DFT results

At the RPBE on r2SCAN geometries level, iridium replacing phosphorus (Ir_P) in molybdenum phosphide in P-6m2, hexagonal (rich limits from the elemental reference phases or the onset of spontaneous vacancy formation, neglecting secondary compound phases) (remark: not checked against measurements) shows a solution energy (Mo-rich, Ir from bulk Ir) of 2.42 eV and a solution energy (P-rich, Ir from bulk Ir) of 3.67 eV.
At the optB86b-vdW on r2SCAN geometries level, silicon replacing aluminum (Si_Al) in niobium trialuminide in I4/mmm, tetragonal (most stable of the symmetry-inequivalent sites, chemical-potential limits from the pure elements or the onset of spontaneous vacancies, other compounds neglected) (remark: not checked against measurements) shows a solution energy (Nb-rich, Si from bulk Si) of -0.36 eV and a solution energy (Al-rich, Si from bulk Si) of 0.20 eV.
According to PBEsol on r2SCAN geometries, V on Si's site in NbSi2 in P6222 (remark: not checked against measurements) has a solution energy (against bulk V and bulk Si) of 1.77 eV.
According to optB86b-vdW on r2SCAN geometries, osmium replacing platinum (Os_Pt) in platinum dialuminide in Fm-3m, cubic (remark: not checked against measurements) has a solution energy (against bulk Os and bulk Pt) of 2.11 eV.
According to PBEsol on r2SCAN geometries, a magnesium interstitial defect (Mg_i) in ditungsten carbide in P-31m, trigonal (remark: not checked against measurements) has a solution energy (against bulk Mg) of 5.68 eV.
According to r2SCAN, lanthanum replacing zirconium (La_Zr) in zirconium nitride in Fm-3m, cubic (rich limits from the elemental reference phases or the onset of spontaneous vacancy formation, neglecting secondary compound phases) (remark: not checked against measurements) has a solution energy (Zr-rich, La from bulk La) of 1.63 eV and a solution energy (N-rich, La from bulk La) of -0.59 eV.
At the r2SCAN level, a sodium interstitial defect (Na_i) in nickel disilicide in Fm-3m, cubic (remark: not checked against measurements) shows a solution energy (against bulk Na) of 3.48 eV.
At the r2SCAN+rVV10 on r2SCAN geometries level, interstitial Sc in amorphous BN with sp²-hybridized bonding (charge +1, Fermi level at the gap centre, ⟨lowest-energy site⟩ averaged over the simulation cells) (remark: not checked against measurements; the glass is a bond-switching model; the guest binds to a flaw of the glass in some cells; an electronic state is unsure; the glass settled further in some cells) shows a solution energy (against bulk Sc) of -3.34 eV and a solution energy (against a free Sc atom) of -7.54 eV.